First-principles data

Within PBE, Al1 As2 In2 P1 (Cm, monoclinic) is found to have a directional harmonic mean hole mass ⟨1/m_h*⟩⁻¹ of 0.093 m₀.

Within LDA, InGaAlP3 (P3m1) is found to have a directional harmonic mean hole mass ⟨1/m_h*⟩⁻¹ of 0.227 m₀.

O6 Pd1 Sr2 Te1 (I4/m, tetragonal) was studied in PBE, where its directional harmonic mean hole mass ⟨1/m_h*⟩⁻¹ equals 1.359 m₀.

Within PBE+D3(BJ), Al4 S1 Se2 Te1 (P3m1, trigonal) is found to have a directional harmonic mean hole mass ⟨1/m_h*⟩⁻¹ of 0.311 m₀.

Ga2AlBN4 (P3m1) was studied in PBEsol, where its directional harmonic mean hole mass ⟨1/m_h*⟩⁻¹ equals 0.613 m₀.

S5 Se1 Sn2 Ti1 (P3m1, trigonal) (at the lattice parameters of HfSn2S5Se) was studied in PBE, where its directional harmonic mean hole mass ⟨1/m_h*⟩⁻¹ equals 0.724 m₀.

Al1 In1 N8 Sc6 (Pmmm, orthorhombic) (uniaxial ε_[100] = +1.5%, ε_⊥ = 0) was studied in PBE, where its directional harmonic mean hole mass ⟨1/m_h*⟩⁻¹ equals 0.369 m₀, its ΔE vs. the undeformed cell equals 3.001 meV per atom and its axial stress under uniaxial loading (tensile positive) equals 5.816 GPa.

Within r2SCAN, GeSn5N8 (I-4) (remark: doubtful) is found to have a directional harmonic mean hole mass ⟨1/m_h*⟩⁻¹ of 0.880 m₀.